DFT results

We ran r²SCAN+U on LiSr₈Cu₃(AsO₄)₇(SO₄) (P1, #1) and found that its pressure coefficient of the highest zone-center phonon frequency is 6.21 cm⁻¹ per GPa, its mode Grüneisen parameter γi for the highest zone-centre optical mode is 0.31, its dω/dP of the highest Raman-active mode is 6.21 cm⁻¹ per GPa, its bulk modulus K under hydrostatic loading is 58 GPa and its maximum zone-center phonon frequency without the nonanalytic correction is 1171 cm⁻¹.

We ran r²SCAN+rVV10 on the vanadium dioxide fluoride (100) surface (P2₁/c, #14) and found that its γ_surf is 0.3 J m⁻².

We ran r2SCAN meta-GGA on Mg₅Pd₂Pt₄Hg (P4/mmm, #123) and found that its V/N is 16 Å^3/atom.

When RbLa₄Sb₃S₂ (R3m, #160) is calculated with HSE06 hybrid DFT, the theoretical minimum direct band gap is 0.89 eV and the theoretical band gap with SOC is 0.00 eV.

When K₂Pb₂O₃ (I2₁3, #199) is calculated with r2SCAN meta-GGA, the absolute CBM offset between spin channels is 0.00 eV, the splitting between the lowest and next conduction bands at the conduction band minimum is 0.54 eV, the minimum splitting between the top two valence bands near the VBM is 1.44 eV, the smallest principal effective mass of holes is 0.34 m0, the largest principal effective mass of holes is 0.34 m0 and the absolute VBM offset between spin channels is 0.00 eV.

We ran r²SCAN+rVV10 on LaC₃O (P3̄m1, #164) and found that its V/N is 13 Å^3/atom.

We ran r2SCAN meta-GGA on Ti₄TaN₄ (I4/m, #87) (face: (0 0 1)) and found that its proportion of the equilibrium crystal habit covered by {001} faces is 35 %.

When Mg₂HfIr₂ (I4/mmm, #139) is calculated with r2SCAN meta-GGA, the net magnetization is 0.0 μB/atom.